Simulation summary

- amorphous multicomponent oxide with In, Ga and Zn cations in a mole ratio of 1:2:1, Ga atom (neighbours O at 1.82, 1.82, 1.85 and 1.90 Å; nearest metal Zn at 2.70 Å; 3.07 Å from the defect) at interstitial H (charge +1; as a hydroxyl; nearest metals Zn at 2.4 Å, Zn at 2.5 Å, Zn at 2.7 Å, Ga at 3.1 Å and Ga at 3.1 Å): LAK ΔSCF on r²SCAN geometries (remark: not checked against measurements; a learned potential made the glass; without the cell's charged background, about 0.2 eV higher per unit of positive charge) Ga 2p core-level binding energy shift relative to the Ga average in the defect-free film -0.12 eV
- α-quartz silicon(IV) oxide, oxygen–silicon divacancy (V_O–V_Si), charge -1, spin 1/2, about C1 symmetry, nucleus: O with 1 Si at 1.60 Å, 2.43 Å from the atom with the most spin: HSE06 principal component of A(¹⁷O) with the smallest absolute value -5.71 MHz, principal component of A(¹⁷O) with the second-largest magnitude -7.34 MHz, oxygen-17 hyperfine interaction tensor eigenvalue farthest from zero -225 MHz, core-polarization contribution to the ¹⁷O isotropic hyperfine coupling constant 61.2 MHz
- bare Mo(110), reaction MoO2Cl2 → MoO2Cl* + Cl* at a full inhibitor layer of HCOOH (bound by HCOOH → CHO2* + ½ H2; 7.2 per nm²), 1.54 nm² cell, gas at 10 Pa: transition-state theory on r²SCAN+rVV10 (remark: not checked against measurements; the adsorbed precursor is ionized, so this holds only at about one per cell; the top may be a constrained point on the way into the layer; with estimated vibrations) log10 of the frequency factor for reaction of the adsorbed molecule in s⁻¹ at 400 °C 11.5, decadic logarithm of the rate coefficient in s⁻¹ for reaction out of the adsorbed state at 400 °C -0.3
- InGaZnO4 (amorphous), O atom (bonded to 2 In, 1 Ga and 1 Zn; 2.65 Å from the defect) at interstitial H (charge +1; as a hydroxyl; nearest metals Zn at 2.5 Å, Zn at 2.5 Å, In at 2.6 Å, In at 2.8 Å and In at 3.1 Å): LAK on r²SCAN geometries (remark: such values missed their lab check; a learned potential made the glass; includes a lasting rearrangement of the glass) oxygen-17 quadrupolar coupling C_Q -3.21 MHz
- reaction Ti(N(CH3)2)2(HCl)(NH2)Cl* → Ti(N(CH3)2)2(NH2)Cl* + HCl* on N/Ti-terminated TiN(100): optB88-vdW//rev-vdW-DF2 (remark: the same calculation in rev-vdW-DF2 missed its lab check; freeing the products takes more than this barrier; only an estimate, as no saddle converged; a reactant or product has no intact minimum) energy barrier for the surface reaction from the adsorbed initial state 0.18 eV
- gaseous SiF3(OMe)⁻, doublet, anion of: trifluoro(methoxy)silane: ωB97X-D3(BJ) (remark: the ion is at best metastable) Hirshfeld atomic charge of Si 0.24 e, minimum Hirshfeld atomic charge q(F) -0.32 e, Hirshfeld charge of the most positive fluorine atom -0.27 e, Hirshfeld charge of the OMe group -0.37 e, Hirshfeld spin density on Si 0.64, lowest Hirshfeld spin population on a single F atom 0.02
- amorphous HfO2 with 6.7 OH per nm², tetrakis(dimethylamido)hafnium adsorbed on a full inhibitor layer of (dimethylamino)trimethylsilane (bound by SiMe3(NMe2) + H* → SiC3H9* + C2H7N; 2.5 per nm²), 1.19 nm² cell: r²SCAN+rVV10 (remark: one patch of a glass that a learned potential made) minimum N(molecule)–H(inhibitor) distance 2.48 Å, Δz of the precursor's Hf from the undisturbed layer's top heavy atom, positive above it 0.6 Å, adsorbate net charge from Bader analysis 0.01 e
- reaction RuO(dmbd)* → RuO* + dmbd* on Ru(10-11), dmbd: 2,3-dimethylbutadiene: rev-vdW-DF2 (remark: this method missed its lab check; the barrier may be far too high, as the path may not begin at the reactant's lowest pose; an earlier saddle may be higher; only an estimate, as no saddle converged) energy barrier for the surface reaction from the adsorbed initial state 1.40 eV
- amorphous multicomponent oxide with In, Ga and Zn cations in a mole ratio of 3:1:1, Zn atom (bonded to 4 O; 3.79 Å from the defect) at an O vacancy (charge 0; the missing O was bonded to 3 In and 1 Ga; nearest metals Ga at 1.6 Å, In at 1.8 Å, In at 2.4 Å, In at 2.7 Å and In at 3.4 Å): r2SCAN (remark: such values missed their lab check; a learned potential made the glass) C_Q(⁶⁷Zn) -30.9 MHz, ηQ 0.47
- aqueous cleavage of the Hf-O bond of Hf(OH)3-OY(OH)2(H2O) (a cluster model of doped or mixed HfO2) by acid hydrolysis with H3O⁺, hydrolysis reaction, 3 additional explicit waters, etchant concentration 1 mol/L: LC-ωPBE-D3(BJ)/SMD//B3LYP-D4 (remark: this method missed its lab check; a structure keeps a stray imaginary mode; includes the metal's uptake of water; the metal may hold too few waters; forms with a further bridge, which can be much lower, were left out) ΔG of the product complex vs. separated reactants (25 °C) -125.8 kJ mol⁻¹
- amorphous Al2O3 with 7.2 F per nm², ligand transfer F* + SnCl4 → Cl* + SnFCl3, which hands Cl to a top Al atom (originally bonded to 2 O and 2 F), 1.11 nm² cell: r²SCAN+rVV10 (remark: not checked against measurements; one patch of a glass that a learned potential made; the surface is metastable, as it has a lower form) E_ads before reaction (negative = bound) -0.74 eV, ΔE_rxn (separated reactants → separated products) 0.56 eV, reaction energy with products still adsorbed, relative to the separated reactants -0.68 eV, product desorption energy 1.24 eV
- Sc3PbC (Pm-3m), crystal structure from r2SCAN: HSE06 areal ballistic conductance for transport normal to the (001) plane 0.399 ×10¹⁵ S/m², areal ballistic conductance for transport normal to the (110) plane 0.360 ×10¹⁵ S/m², areal ballistic conductance for transport normal to the (111) plane 0.362 ×10¹⁵ S/m²
- TaN (P-6m2), WC-type structure, under a constant hydrostatic pressure of 8 GPa, in tension along [2-1-10], other stresses relaxed, stress and strain counted from the hydrostatic state: RPBE true stress at 1% elongation 5.53 GPa, true stress at 2.5% elongation 13.4 GPa, true stress at 5% elongation 25.3 GPa, true stress at 7.5% elongation 35.2 GPa, true stress at 10% elongation 43.4 GPa, true stress at 12.5% elongation 50.1 GPa
- gaseous InH2Et, name: ethyldihydridoindium: binary-encounter-Bethe (BEB) theory on Hartree-Fock orbitals with an ωB97M-V threshold (remark: not checked against measurements) total electron-impact ionization cross section Q_ion(70 eV) 10.6 Å², total electron-impact ionization cross section Q_ion(100 eV) 10.3 Å², total electron-impact ionization cross section Q_ion(200 eV) 8.24 Å², total electron-impact ionization cross section Q_ion(500 eV) 4.94 Å², total electron-impact ionization cross section Q_ion(1000 eV) 3.04 Å²
- wurtzite AlN with Hf on 6.25% of the cation sites and compensating vacancies on 2.08% of the cation sites, (0001) film at -3% biaxial strain, one quasi-random Al44Hf3N48 cell, single domain: PBEsol (remark: not checked against measurements) piezoelectric constant e33 1.16 C m⁻², piezoelectric constant e31 -0.74 C m⁻², piezoelectric constant e15 -0.58 C m⁻², substrate-clamped piezoelectric coefficient (e31,f) -1.09 C m⁻²
- amorphous indium zinc oxide with an atomic In:Zn ratio of 5:1, Zn atom (bonded to 4 O; 3.27 Å from the defect) at interstitial H (charge -1; as H on metal; nearest metals In at 1.9 Å, In at 2.0 Å, In at 2.2 Å, In at 3.2 Å and Zn at 3.3 Å): LAK on r²SCAN geometries (remark: such values missed their lab check; a learned potential made the glass; usually not the lowest form at this charge) C_Q(⁶⁷Zn) -15.8 MHz